| compound | space group | theory | remark | result |
|---|---|---|---|---|
| manganese iron cobalt antimonide MnFeCoSb | F-43m, no. 216 | DFT-r2SCAN | - | saturation magnetization 1.12 T; DOS spin polarization at E_F 73 % |
| zinc molybdenum fluoride ZnMoF6 | C2/m, no. 12 | DFT-HSE06 | - | calculated direct gap E_g^dir 2.25 eV |
| Ti-Cr-Rh-Zn compound TiCrRhZn | F-43m, no. 216 | DFT-r2SCAN | metallic, and in good metals electrons carry most of the heat | Pugh's ratio B/G 1.93; longitudinal sound velocity 5.94 km/s; transverse sound velocity 3.29 km/s; average speed of sound 3.66 km/s; θ_Debye 451 K; theoretical minimum κ_L 1.2 W/mK |
| K3Tl2O4 | C2/c | DFT-r2SCAN | - | visible light transmittance of a 10 nm film 90 %; width of the hyperbolic region 0.67 eV; mean imaginary part of the interband dielectric function from 800 to 2500 nm 0.37 |